HgZnCd2Mg2Te6 in P1, no. 1 (C2 ordering, 75% unlike pairs) was studied in r²SCAN, where its total energy with respect to the C2 configuration with 50% unlike-atom pairs equals 0.883 meV/atom.
In3PAs2 in C2, no. 5 (C2 ordering, 56% unlike pairs) was studied in LDA, where its total energy with respect to the C2 configuration with 50% unlike-atom pairs equals 0.958 meV/atom.